Calculated properties

murchisite (Cr₅S₆) in P-31c; r2SCAN; formation energy from the elements: -1.0 eV/atom
cubic CaTiF₆ in Fm-3m; r2SCAN; formation energy from the elements: -3.9 eV/atom
BaFe2H6 in P6/mmm; r2SCAN; formation energy from the elements: -0.3 eV/atom
trigonal MgBe₂P₂ in P-3m1; r2SCAN; formation energy from the elements: -0.6 eV/atom